First-principles data

Formula & Case & Method & Remark & Substitution energy (Rh taken from solid Rh, Ti returned to solid Ti) [eV] & Segregation energy (from the like site 4.5 Å deep, negative if this site is favored) [eV] \\
\hline
substitutional Rh on the Ti site 1.0 Å below the Si-terminated C49-TiSi$_2$(021) surface & axes a < c < b & rev-vdW-DF2 & this method missed its lab check on pure metals; the real surface would probably be partly covered by its own adatoms & 0.38 & -1.36 \\